orthorhombic VPd2 (space group Immm) was studied in DFT-r2SCAN (remark: without LO-TO splitting), where its highest-frequency Γ mode without LO–TO splitting equals 227 cm^-1.
rhombohedral CaCd2ZnSe4 (space group R3m) (pressurized to 1 GPa) was studied in DFT-HSE06 (remark: without LO-TO splitting), where its highest-frequency Γ mode without LO–TO splitting equals 262 cm^-1.
monoclinic AgAuGa2Se4 (space group P2/m) was studied in DFT-r2SCAN, where its harmonic mean of the directional hole effective masses equals 0.677 m₀, its highest Γ-point phonon frequency of the simulation cell equals 284.5 cm^-1 and its enthalpy of mixing ΔH_mix from the P42/m end members AuGaSe2 and AgGaSe2 equals 1.129 meV atom⁻¹.
Within DFT-r2SCAN, K2MnCl5Br (space group I4mm) (remark: without LO-TO splitting) is found to have a highest-frequency Γ mode without LO–TO splitting of 349 cm^-1.